First-principles data

aluminum nitride (AlN), O atom occupying a N lattice site neighboring a Si atom occupying an Al lattice site (O$_\text{N}$–Si$_\text{Al}$), charge +1, spin 1/2, about Cs symmetry, nucleus: Al with 1 O at 1.82 Å and 3 N at 1.86 to 1.89 Å, 3.35 Å from the atom with the most spin, mean of 2 alike; DD-PBE0 on HSE06 geometries (remark: this charge is never the stable one); e²qQ/h of ²⁷Al 6.42 MHz; spin-up minus spin-down electron count in the atom's Voronoi cell 0.009 electrons